{"compound": "MgCd4Se5", "space_group": "I-4", "system": "interstitial Se", "method": "r2SCAN+rVV10 with HSE06 band edges", "(+2/+1) thermodynamic transition level above the valence band edge [eV]": 0.06, "(+2/+1) thermodynamic transition level below the conduction band edge [eV]": 1.88, "(+1/0) thermodynamic transition level above the valence band edge [eV]": 0.35, "(+1/0) thermodynamic transition level below the conduction band edge [eV]": 1.59}
{"compound": "cubic Ag3Sn2Si3P6", "space_group": "I-43m", "system": "Ge replacing P", "method": "HSE06 hybrid DFT", "(0/−1) thermodynamic transition level above the valence band edge [eV]": 0.02, "(0/−1) thermodynamic transition level below the conduction band edge [eV]": 0.49}
{"compound": "c-indium sesquioxide", "system": "Zn-H pair (Zn_In–H_i)", "method": "PBE0", "(+1/0) thermodynamic transition level above the valence band edge [eV]": 0.80}
{"compound": "monoclinic hafnium dioxide", "space_group": "P2_1/c", "system": "Al-H pair (Al_Hf–H_i)", "method": "HSE06 hybrid DFT", "(+1/0) thermodynamic transition level above the valence band edge [eV]": 0.47, "(+1/0) thermodynamic transition level below the conduction band edge [eV]": 5.22, "(0/−2) thermodynamic transition level above the valence band edge [eV]": 4.43, "(0/−2) thermodynamic transition level below the conduction band edge [eV]": 1.26}
{"compound": "monoclinic yttrium(III) oxide", "system": "vacant O site, on the 4i (0.03, 0, 0.66) site", "method": "HSE06 hybrid DFT", "remark": "further charges may be stable", "(−1/−2) thermodynamic transition level above the valence band edge [eV]": 5.45, "(−1/−2) thermodynamic transition level below the conduction band edge [eV]": 0.16}
{"compound": "monoclinic Ca3Ga2N4", "space_group": "C2/c", "system": "vacant Ga site", "method": "HSE06 hybrid DFT", "remark": "further charges may be stable", "(+3/+2) thermodynamic transition level above the valence band edge [eV]": 0.84, "(+3/+2) thermodynamic transition level below the conduction band edge [eV]": 2.34, "(+2/−2) thermodynamic transition level above the valence band edge [eV]": 0.97, "(+2/−2) thermodynamic transition level below the conduction band edge [eV]": 2.21, "(−2/−3) thermodynamic transition level above the valence band edge [eV]": 0.98, "(−2/−3) thermodynamic transition level below the conduction band edge [eV]": 2.20}
{"compound": "La2Pd2O5", "space_group": "P42/m", "system": "Mg on La's site", "method": "r2SCAN with HSE06 band edges", "remark": "further charges may be stable", "(0/−1) thermodynamic transition level above the valence band edge [eV]": 0.51, "(0/−1) thermodynamic transition level below the conduction band edge [eV]": 2.36}
{"compound": "TaON", "space_group": "C2/m", "system": "C on O's site, site 4i at 0.36 0 0.79", "method": "HSE06 hybrid DFT", "remark": "further charges may be stable", "(+4/−2) thermodynamic transition level above the valence band edge [eV]": 2.07, "(+4/−2) thermodynamic transition level below the conduction band edge [eV]": 1.31}